formula	space group	case	functional	result
monoclinic Hf4Zr2CO2	C2/m	-	r2SCAN	ΔE_f -1.50 eV/atom
titanium tungsten boride (Ti2WB2)	-	(100)-oriented slab, ~9 Å thick, indexed on the ordered crystal's axes	PBEsol	average DOS within approximately ±0.2 eV of the Fermi level 0.631 states/eV per atom